## Si27C18O45H54 model of organosilicate glass (SiCOH) with a methyl-to-silicon ratio of 2:3, one CH4 molecule, in the limiting constriction of one cell, whose centre lies 1.69 Å from the nearest atom of the undistorted network, shortest contact 2.03 Å for H···H
PBE0-D3(BJ) on r²SCAN+rVV10 geometries results
remark: not checked against measurements; the glass is a bond-switching model
energy barrier for permeation from the gas phase to the highest saddle point on the most favourable path through the glass: 0.61 eV
activation energy for diffusion, from the most stable site to the top of the easiest path through the glass: 0.82 eV

## a-SiO2 (normal density, bond-switching model), one CO2 molecule, bottleneck of one cell, ring = 7 Si + 7 O, d(bottleneck center–nearest atom) = 2.04 Å in the unperturbed host, guest–host d_min = 2.38 Å for C···O
r²SCAN on r²SCAN+rVV10 geometries results
remark: not checked against measurements; the glass is a bond-switching model
energy barrier for permeation from the gas phase to the highest saddle point on the most favourable path through the glass: 1.26 eV
activation energy for diffusion, from the most stable site to the top of the easiest path through the glass: 1.41 eV

## borophosphosilicate glass with three B and two P to 14 Si (modelled as Si28B6P4O75), one CH4 molecule
PBE0-D3(BJ) on r²SCAN+rVV10 geometries results
remark: not checked against measurements; the glass is a bond-switching model; in some cells counted from a lower form of the glass, or the gas only turns or shifts at the saddle
activation energy for permeation, from the gas phase to the top of the easiest path through the glass (median of 5 cells): 1.31 eV
median of ETS − E_min for diffusion over 5 cells (TS: highest point of the easiest path through the glass, min: lowest-energy site): 1.51 eV

## organosilicate glass (SiCOH) with one methyl group to three Si (modelled as Si30C10O55H30), one Xe atom, at one cell's bottleneck, centred 1.5 Å from the nearest atom of the undisturbed glass, closest contact Xe to H 2.81 Å
PBE0-D3(BJ) on r²SCAN+rVV10 geometries results
remark: not checked against measurements; the glass is a bond-switching model
energy barrier for permeation from the gas phase to the highest saddle point on the most favourable path through the glass: 1.06 eV
activation energy for diffusion, from the most stable site to the top of the easiest path through the glass: 1.36 eV

## amorphous SiCN:H dielectric whose H atomic fraction is 21% (represented by Si46N32C26H28), one N2 molecule, bottleneck in one amorphous cell, ringed by 8 Si, 4 C and 4 N atoms, centred 1.53 Å from the closest atom of the unperturbed matrix, shortest contact d(N–H) = 1.92 Å
rev-vdW-DF2 on r²SCAN+rVV10 geometries results
remark: not checked against measurements; the glass is a bond-switching model; for the intact gas, which may also react with the glass
energy barrier for permeation from the gas phase to the highest saddle point on the most favourable path through the glass: 1.74 eV
activation energy for diffusion, from the most stable site to the top of the easiest path through the glass: 2.03 eV

## SiOCN (amorphous, 11 at% H, model formula Si40O40N18C10H14), one Ar atom, in the ring of 8 Si, 1 C, 2 N and 5 O atoms forming one cell's bottleneck, centered 2.12 Å from the closest atom of the undeformed glass, with a closest contact of 2.34 Å between Ar and H
r²SCAN+rVV10 results
remark: not checked against measurements; the glass is a bond-switching model
energy barrier for permeation from the gas phase to the highest saddle point on the most favourable path through the glass: 0.48 eV
activation energy for diffusion, from the most stable site to the top of the easiest path through the glass: 0.74 eV
ΔE_ZPE for the barrier to permeation: 0.02 eV

## amorphous Si4O5N2, one CO molecule, at one cell's bottleneck, in a ring of 8 Si, 3 N and 5 O atoms, centred 1.92 Å from the nearest atom of the undisturbed glass, closest contact C to O 2.34 Å
PBE0-D3(BJ) on r²SCAN+rVV10 geometries results
remark: not checked against measurements; a learned potential made the glass; for the intact gas, which may also react with the glass
energy barrier for permeation from the gas phase to the highest saddle point on the most favourable path through the glass: 0.98 eV
activation energy for diffusion, from the most stable site to the top of the easiest path through the glass: 1.12 eV

## 7 at.% F-doped silica glass (SiOF) modeled as Si36F8O68, one HCl molecule, bottleneck of one cell, ring = 7 Si + 7 O, d(bottleneck center–nearest atom) = 2.02 Å in the unperturbed host, guest–host d_min = 1.80 Å for H···O
rev-vdW-DF2 on r²SCAN+rVV10 geometries results
remark: not checked against measurements; the glass is a bond-switching model
energy barrier for permeation from the gas phase to the highest saddle point on the most favourable path through the glass: 0.85 eV
activation energy for diffusion, from the most stable site to the top of the easiest path through the glass: 1.29 eV

## organosilicate glass (SiCOH) with CH2 as a quarter of its bridges (modelled as Si32C16O48H32), one CH4 molecule, at one cell's bottleneck, in a ring of 8 Si, 3 C and 5 O atoms, centred 1.76 Å from the nearest atom of the undisturbed glass, closest contact H to H 1.90 Å
PBE0-D3(BJ) on r²SCAN+rVV10 geometries results
remark: not checked against measurements; the glass is a bond-switching model
energy barrier for permeation from the gas phase to the highest saddle point on the most favourable path through the glass: 0.69 eV
activation energy for diffusion, from the most stable site to the top of the easiest path through the glass: 1.02 eV

## amorphous SiN:H containing 20 at.% hydrogen (modeled as Si44N62H26), one CH4 molecule, bottleneck of the migration path in one cell (ring of 9 Si, 9 N), centred 1.72 Å from the nearest unperturbed host atom, with a shortest contact of 1.74 Å between H and H
r²SCAN on r²SCAN+rVV10 geometries results
remark: not checked against measurements; the glass is a bond-switching model
energy barrier for permeation from the gas phase to the highest saddle point on the most favourable path through the glass: 2.01 eV
activation energy for diffusion, from the most stable site to the top of the easiest path through the glass: 2.13 eV

## silicon oxycarbide (amorphous, 9 at% C, 0 at% H, model formula Si42C10O64), one NH3 molecule, bottleneck of one cell, ring = 9 Si + 9 O, d(bottleneck center–nearest atom) = 2.39 Å in the unperturbed host, guest–host d_min = 2.17 Å for H···O
r²SCAN+rVV10 results
remark: not checked against measurements; the glass is a bond-switching model; for the intact gas, which may also react with the glass
energy barrier for permeation from the gas phase to the highest saddle point on the most favourable path through the glass: -0.04 eV
activation energy for diffusion, from the most stable site to the top of the easiest path through the glass: 1.07 eV
ΔE_ZPE for the barrier to permeation: 0.11 eV

## amorphous hydrogenated silicon carbide (a-SiC:H) containing 42 at.% hydrogen (Si40C44H60 model), one H2 molecule, bottleneck of the migration path in one cell (ring of 11 Si, 11 C), centred 1.59 Å from the nearest unperturbed host atom, with a shortest contact of 1.66 Å between H and H
r²SCAN+rVV10 results
remark: not checked against measurements; the glass is a bond-switching model
energy barrier for permeation from the gas phase to the highest saddle point on the most favourable path through the glass: 0.77 eV
activation energy for diffusion, from the most stable site to the top of the easiest path through the glass: 0.88 eV
ΔE_ZPE for the barrier to permeation: 0.12 eV